Simulation summary

ordered Sn0.5Si0.5O2 (space group Pmmm, orthorhombic) by SevenNet-0 (machine-learned potential) -> formation energy from the elements -1.93 eV per atom
Sc3CuRu2 (space group P-3m1, trigonal) by PET-MAD-S 1.6 (machine-learned potential) -> formation energy from the elements -0.56 eV per atom
wurtzite magnesium telluride by PET-OMAD-S+D3(BJ) (machine-learned potential) -> formation energy from the elements -0.76 eV per atom; vs experiment: formation enthalpy = -208 kJ/mol, or -1.08 eV/atom (wurtzite (B4), 298 K)
ZrPtSe3Te (space group Cm, monoclinic), atomically thin sheet, 1 monolayer by PBE+D3(BJ) -> formation energy from the elements -0.60 eV per atom
InGaNAs (space group R3m) by PW91 (remark: doubtful: it includes the strain energy of another functional's geometry) -> formation energy from the elements -0.02 eV per atom
NiIn2 (space group I4/mcm, tetragonal) by r2SCAN (remark: doubtful: it includes the strain energy of another functional's geometry) -> formation energy from the elements -0.14 eV per atom
Au2SiP2 (space group Cmcm, orthorhombic) by LDA -> formation energy from the elements 0.12 eV per atom
Ti3S4 (space group P63/m, hexagonal) by PBE (remark: doubtful: it includes the strain energy of another functional's geometry) -> formation energy from the elements -1.47 eV per atom
Re3S4Cl (space group P-1, triclinic), atomically thin sheet, 1 monolayer by PBE+D3(BJ) -> formation energy from the elements -0.62 eV per atom
Co2Ag2Al3 (space group Cm, monoclinic) by PW91 (remark: doubtful: it includes the strain energy of another functional's geometry) -> formation energy from the elements -0.13 eV per atom
HfSnO4 (space group P-421m) by SevenNet-l3i5 (machine-learned potential) -> formation energy from the elements -2.56 eV per atom
Mg4AsBr3Cl2 (space group P-62m, hexagonal) by LDA -> formation energy from the elements -1.48 eV per atom
GeC3Si6 (space group Cm) by PBEsol -> formation energy from the elements 0.28 eV per atom
Al6NP2As3 (space group Cm, monoclinic) by PET-MAD-S 1.6 (machine-learned potential) -> formation energy from the elements -0.64 eV per atom
VReSe2S2, sheet by MS2 (remark: doubtful: it includes the strain energy of another functional's geometry) -> formation energy from the elements -0.70 eV per atom
BiIr2NbS8 (space group Pmn21) by PBE+D3(BJ) -> formation energy from the elements -0.58 eV per atom